Computed values

DFT (PBEsol) predicts that a (001)-oriented orthorhombic Rb2SbF5 surface (Cmcm, No. 63) (d_slab = 13.6 Å) has a γ_surf of 0.22 J m-2.
DFT (PBEsol) gives the (101) surface of PtNi8 (I4/mmm) (12.8 Å film) a γ_surf of 2.53 J m-2.